First-principles data

a tetragonal AuRhNb(110) slab [I4mm, #107] (slab thickness = 9.5 Å) was studied in PET-MAD-S 1.6 (machine-learned potential), where its surface energy per unit area equals 1.78 J/m^2. a rhombohedral PtRu(11-20) slab [R-3m, #166] (slab thickness = 4.1 Å) was studied in DFT (LDA) (remark: doubtful: it includes the strain energy of another functional's geometry), where its surface energy per unit area equals 2.97 J/m^2. The (0001) surface of VCo3Ni3 [P63/m] (10.0 Å film) was studied in DFT (r2SCAN) (remark: doubtful), where its surface energy per unit area equals 2.39 J/m^2. a hexagonal AlCoTi(10-10) slab [P-62m, #189] (slab thickness = 13.9 Å) was studied in PET-OMat-S (machine-learned potential), where its surface energy per unit area equals 1.91 J/m^2. Within DFT-PBEsol, the (010) surface of VNb2TaO8 [Imm2] (10.2 Å film) (remark: not the ground state) is found to have a surface energy per unit area of 0.68 J/m^2. Within DFT-PBEsol, the (100) surface of Ba4Sr4Ca5 [I4/m] (22.2 Å film) is found to have a surface energy per unit area of 0.41 J/m^2. Within hybrid DFT (HSE06), an orthorhombic AlYO3(001) slab [Pnma, #62] (slab thickness = 7.7 Å) is found to have a surface energy per unit area of 1.56 J/m^2. The (010) surface of Sc2InN3 [C2/c] (14.4 Å film) was studied in r²SCAN+rVV10 (remark: doubtful: it includes the strain energy of another functional's geometry), where its surface energy per unit area equals 2.54 J/m^2. The (110) surface of ScTiIrNi [F-43m] (8.8 Å film) was studied in r²SCAN+rVV10, where its surface energy per unit area equals 1.79 J/m^2. Within Stillinger-Weber (force field), an orthorhombic Zn4HgS3Se2(010) slab [Imm2, #44] (slab thickness = 7.9 Å) is found to have a surface energy per unit area of 0.96 J/m^2. Within PET-MAD-S 1.6 (machine-learned potential), a tetragonal Sc2Ge(001) slab [P4/nmm, #129] (slab thickness = 14.8 Å) is found to have a surface energy per unit area of 1.06 J/m^2. a trigonal BiIn2Ni2(11-20) slab [P3m1, #156] (slab thickness = 4.4 Å) was studied in DFT (r2SCAN), where its surface energy per unit area equals 0.68 J/m^2.